First-principles data

According to PET-OMat-S+D3(BJ) (machine-learned potential), In3AlGa2N6 (10-10) in P31m, trigonal (t_film = 10.1 Å) has a surface energy of 1.5 J/m².

According to DFT (PBEsol), ordered Sc0.8Ga0.2N in C2/m, monoclinic has a bulk modulus of 216 GPa.

At the MACE-MPA-0 (machine-learned potential) level, NaLiBa2Pd2H6 in P-3m1, trigonal shows a bulk modulus of 41 GPa.

According to DFT (r2SCAN), MgCdHgTe3 (010) in Imm2, orthorhombic (t_film = 6.9 Å) has a mean distance to the nearest neighbour of 2.779 Å, a distance between the film's outermost nuclei of 5.077 Å and a shortest distance between two atoms of 2.732 Å.